First-principles data

Experiment gives unstrained LiNbO3 (R3c) a static permittivity of 28 (single crystal, along polar axis).
Q: What does DFT (PBEsol) give for rhombohedral LiNbO3 (space group R3c) (ε_biax = -0.5% in the (10-10) plane)?
A: The static dielectric constant κ is 38.6.

Task: estimate the DFT (PBEsol) result for ordered Mg0.5Zn0.5O (space group C2/m) (-3.6% axial strain in the [100] direction).
Answer: distance from oxygen to the furthest atom in its first coordination sphere 2.156 angstrom and average strain perpendicular to the loading direction 0.943 %

Task: estimate the DFT (PBEsol) result for ordered Ga0.875Al0.125Sb (space group Pmm2) ((001) in-plane biaxial strain of -2.4%, no out-of-plane cell relaxation).
Answer: mean distance to the closest neighbouring atom 2.605 angstrom, minimum distance from Sb to its nearest neighbors 2.602 angstrom and distance from antimony to the furthest atom in its first coordination sphere 2.623 angstrom

Task: estimate the HSE06+D3(BJ) result for a nanosheet of ordered Sn0.5Ge0.5S2.
Answer: ionization potential (IP) 7.07 eV